Computed values

crystal & case & functional & remark & ¹¹⁵In quadrupolar coupling constant C_Q [MHz] \\
\hline
low-density non-crystalline InGaZnO$_4$ (mass density 4.75 g/cm³) & In atom (bonded to 4 O; 3.98 Å from the defect) at interstitial H (charge +1; as a hydroxyl; nearest metals Zn at 2.4 Å, Ga at 2.5 Å, Zn at 2.7 Å, Zn at 3.3 Å and Zn at 3.3 Å) & HSE06 on r2SCAN geometries & such values missed their lab check, which had only other elements; a learned potential made the glass; includes a lasting rearrangement of the glass & -95 \\